{"compound": "a Si dangling bond (backed by two N and one O) with Sb in place of the Si near the interface of SiO2 on Si3N4", "system": "0.7 Å into the amorphous Si3N4 from interface 2", "method": "HSE", "remark": "one site in one model; not checked against measurements", "passivation reaction energy (negative if exothermic) exchanging atoms with rhombohedral Sb and Si (Fermi level at mid-gap of amorphous Si3N4) [eV]": 1.12}
{"compound": "Sb_Si at a Si dangling-bond site backed by three C atoms near the SiO2/4H-SiC{0001} interface", "system": "in the 4H-SiC, 0.8 Å away from interface 1 with SiO2, Si face (0001)", "method": "r²SCAN", "remark": "one site in one model; not checked against measurements", "passivation reaction energy (negative if exothermic) exchanging atoms with rhombohedral Sb and Si (Fermi level at mid-gap of 4H-SiC) [eV]": 0.97}
{"compound": "Si dangling bond (backed by two Ge and one O) with Sb in place of the Si near the interface of HfO2/SiO2 on Si0.75Ge0.25(001) strained to Si", "system": "0.4 Å into the Si0.75Ge0.25 from interface 4, lower (001) face of Si0.75Ge0.25 against SiO2", "method": "HISS", "remark": "one site in one model; not checked against measurements", "passivation reaction energy (negative if exothermic) exchanging atoms with rhombohedral Sb and Si (Fermi level at mid-gap of Si0.75Ge0.25) [eV]": -0.02}